{"formula": "K2Au2GeSe4 (010) surface", "sg": "Fddd, orthorhombic", "case": "thickness t = 14.0 Å", "xc": "HSE06@PBE", "calculated Eg^dir [eV]": 2.225}
{"formula": "beta-indium(II) selenide", "case": "nanosheet, 2-layer", "xc": "PBE+D3(BJ)", "ionisation energy [eV]": 5.7}